compound; system; functional; remark; momentum-transfer cross section (at 100 eV) [Å²]; momentum-transfer cross section (at 300 eV) [Å²]; momentum-transfer cross section (at 1000 eV) [Å²]; momentum-transfer cross section (at 3000 eV) [Å²]
isolated Ti⁰–Pt⁰ atom pair; classical trajectories on the repulsive branch of the lowest potential curve found, at the stated c.m. energy; scalar-relativistic CCSD(T); not checked against measurements; 4.11; 2.69; 1.55; 0.834